Calculated properties

r2SCAN meta-GGA predicts that Sc2Pt3Al5 (space group Cmc21) has a Sc 3d projected DOS at the Fermi level (states/eV per Sc atom) of 0.79, a Pt 5d projected DOS at the Fermi level (states/eV per Pt atom) of 0.17 and an Al 3p projected DOS at the Fermi level (states/eV per Al atom) of 0.31.